Compound & Symmetry & System & Method & Remark & Result \\
\hline
CaPdGa2Ge & I4mm & - & GAM & - & electronic density of states near the Fermi level (within about 0.2 eV) 0.268 states/eV per atom \\
Ta$_{2}$GaSe$_{2}$ & #166 & - & r2SCAN meta-GGA & - & electronic density of states near the Fermi level (within about 0.2 eV) 0.426 states/eV per atom \\
dititanium carbide & #164 & on the lattice of Zr2C & AM05 & - & electronic density of states near the Fermi level (within about 0.2 eV) 1.094 states/eV per atom; ⟨v$_{F}$⟩ 1.978 10⁵ m/s \\
VGe2 & P6222 & +1% biaxial strain in the (0001) plane & MGGAC & doubtful: the average over energy may be far from the value at the Fermi level itself, and can even change the other way & electronic density of states near the Fermi level (within about 0.2 eV) 0.544 states/eV per atom \\
Mg$_{3}$Pd$_{4}$Cd$_{2}$ & #164 & - & MVS & - & electronic density of states near the Fermi level (within about 0.2 eV) 0.331 states/eV per atom \\
SrY$_{4}$Se$_{5}$ & #166 & +1.5% shear strain between [0001] and [1-100] & r2SCAN meta-GGA & - & electronic density of states near the Fermi level (within about 0.2 eV) 0.378 states/eV per atom; E$_{strain}$ 1.056 meV/atom; τ$_{shear}$ 0.901 GPa \\
MoAg & Pmma & on the lattice of MoPt & TM & - & electronic density of states near the Fermi level (within about 0.2 eV) 0.711 states/eV per atom; ⟨v$_{F}$⟩ 4.441 10⁵ m/s \\
CaFeIrGe$_{2}$ & #119 & +1.5% biaxial strain in the (100) plane & vdW-DF2 & - & electronic density of states near the Fermi level (within about 0.2 eV) 0.847 states/eV per atom; spin polarisation in the vicinity of the Fermi level -52.66 %; maximum spin magnetic moment on a single atom 1.764 μ_B \\
Pd5SnPb & P4/mmm & +0.5% uniaxial strain along [001] & r2SCAN meta-GGA & - & electronic density of states near the Fermi level (within about 0.2 eV) 0.251 states/eV per atom; E$_{strain}$ 0.112 meV/atom; uniaxial tensile stress (negative in compression) 0.420 GPa \\
Li4Ag3 & I4/mmm & - & r2SCAN meta-GGA & - & electronic density of states near the Fermi level (within about 0.2 eV) 0.293 states/eV per atom \\
Sr$_{2}$CaNbO$_{6}$ & #12 & - & rev-vdW-DF2 & - & electronic density of states near the Fermi level (within about 0.2 eV) 1.135 states/eV per atom \\
AgScPt$_{2}$Ga$_{2}$ & #164 & - & DFT-LDA & - & electronic density of states near the Fermi level (within about 0.2 eV) 0.386 states/eV per atom \\
SrMg$_{5}$Ge$_{2}$O & #8 & on the lattice of SrMg5Sn2O & HSE06 hybrid DFT & - & electronic density of states near the Fermi level (within about 0.2 eV) 0.173 states/eV per atom \\
Sc6C & P-31m & - & MS0 & - & electronic density of states near the Fermi level (within about 0.2 eV) 1.540 states/eV per atom \\
ScBi$_{2}$Se$_{4}$ & #166 & - & rVV10 & - & electronic density of states near the Fermi level (within about 0.2 eV) 0.484 states/eV per atom \\
Au$_{2}$CdGeTe$_{4}$ & #38 & - & BEEF-vdW & - & electronic density of states near the Fermi level (within about 0.2 eV) 0.515 states/eV per atom \\
InGaAsSb & #123 & at 1.5 GPa & r2SCAN meta-GGA & - & electronic density of states near the Fermi level (within about 0.2 eV) 0.529 states/eV per atom; ⟨v$_{F}$⟩ 8.340 10⁵ m/s \\
SrRhHgGa$_{2}$ & #123 & - & DFT-LDA & - & electronic density of states near the Fermi level (within about 0.2 eV) 0.523 states/eV per atom \\
AgCu$_{2}$Al$_{4}$ & #166 & - & r2SCAN+SOC & - & electronic density of states near the Fermi level (within about 0.2 eV) 0.332 states/eV per atom \\
MnCu$_{2}$Sb & #225 & - & DFT (PBEsol) & - & electronic density of states near the Fermi level (within about 0.2 eV) 0.469 states/eV per atom; ⟨v$_{F}$⟩ 4.452 10⁵ m/s; spin polarisation in the vicinity of the Fermi level -39.19 %; maximum spin magnetic moment on a single atom 3.567 μ_B \\
CoNi3GeSi3 & R3 & -3% biaxial strain in the (0001) plane & r2SCAN meta-GGA & - & electronic density of states near the Fermi level (within about 0.2 eV) 0.341 states/eV per atom; E$_{strain}$ 21.82 meV/atom; mean in-plane normal stress in the tension-positive convention -10.64 GPa \\
FeCo$_{4}$Pt & #191 & - & DFT (PBEsol) & - & electronic density of states near the Fermi level (within about 0.2 eV) 0.800 states/eV per atom; spin polarisation in the vicinity of the Fermi level -66.01 %; polycrystalline shear modulus in the Voigt-Reuss-Hill approximation 90.14 GPa; modulus of elasticity (Hill average) 239.6 GPa; C$_{11}$ 413.5 GPa; C$_{12}$ 168.9 GPa \\
TaCo$_{4}$Ti$_{5}$ & #123 & - & AM05 & - & electronic density of states near the Fermi level (within about 0.2 eV) 1.116 states/eV per atom \\
KU$_{2}$Te$_{6}$ & #71 & - & DFT-LDA & - & electronic density of states near the Fermi level (within about 0.2 eV) 1.954 states/eV per atom; spin polarisation in the vicinity of the Fermi level 92.72 %; maximum spin magnetic moment on a single atom 1.831 μ_B \\